At the DD-PBE0 on HSE06 geometries level, Li on Al's site next to Sc on Al's site in wurtzite AlN (P63mc) (charge +1, spin 3/2, about Cs symmetry, nucleus: N with 3 Al at 1.91 to 1.94 Å and 1 Li at 2.11 Å, with the most spin) shows a ¹⁴N isotropic hyperfine coupling constant of 6.31 MHz, a nitrogen-14 anisotropic hyperfine parameter (A∥ − a)/2 of 11.2 MHz, a ¹⁴N quadrupole coupling constant e²qQ/h of 5.30 MHz and a Voronoi spin population of the atom of 0.720 electrons.
According to HISS, F on O's site in amorphous In-Ga-Zn oxide (In:Ga:Zn = 1:3:2) (at an O site originally bonded to Ga at 1.85 Å, Ga at 1.87 Å, Ga at 1.89 Å) (remark: a learned potential made the glass; not checked against measurements; one site in one model; one of its charges may have a lower form; the ion has left its site, so it's more like an interstitial near a neutral vacancy) has a (−/+) defect level below the bottom of the conduction band of 0.06 eV.
According to LAK with a full core hole on r2SCAN geometries, an O atom (neighbours In at 2.09 Å (which has 6 O), In at 2.12 Å (6 O), In at 2.16 Å (6 O)) in amorphous In-Ga mixed oxide with a molar In-to-Ga ratio of 2:1 (pristine, quenched model 3, 1 eV broadening, energies calibrated against the measured ZnO peak) (remark: not checked against measurements; a learned potential made the glass) has a σ$_{peak}$ (O K-edge absorption, 1st of 2 peaks) of 1.15 Mb and a X-ray absorption cross-section σ at the 2nd of 2 O K-edge peaks of 0.67 Mb.
At the HSE06 ΔSCF on r2SCAN+rVV10 geometries level, a C atom (in C9H17N2Zr; bonded to H, 2 C and Zr; one of 5 alike) of the adsorbed product of the step ZrCp(NMe2)3 → Zr(C5H5)(NMe2)2* + NMe2* on adsorbate-free Ge(100) with buckled Ge-Ge dimers in a p(2×2) arrangement (coverage = 0.78/nm2) (remark: not checked against measurements; the product may have lower forms; less sure, as electrons probably drifted into a level that the hole pulls down) shows a C 1s XPS binding-energy shift vs. the C with H, 2 C and Zr neighbors in gas-phase CpZr(NMe2)3 of 0.09 eV.